Computed values

Ge8SeTe7 in R3m, neutral germanium vacancy defect (Vac_Ge) | r2SCAN+rVV10 | vacancy-induced Δμ_tot: 0.00 Bohr magnetons
AsSe4Th5 in Immm | r2SCAN+rVV10 | D_calc: 9.85 g cm⁻³ | E_compound − E_competing phases: 2 meV per atom | cohesive energy per atom: 6.29 eV atom⁻¹ | N(EF): 0.65 per eV per atom
CuAu-ordered AlAs2In | DD-r2SCANH with spin-orbit coupling | calculated bandgap energy: 1.53 eV
La3Pt2Si3 (lanthanum platinum silicide) in Cmcm, (001) face | r²SCAN | surface energy per unit area: 1.05 J/m²